Calculated properties

## Rh substituting for Al at the Σ3 (111)[1-10] symmetric tilt grain boundary in CsCl-type RhAl, one antisite atom per 0.61 nm²
r2SCAN results
remark: not checked against measurements
ΔE_seg for the lowest-energy segregation site, bulk RhAl substitutional reference (negative = attractive): -0.50 eV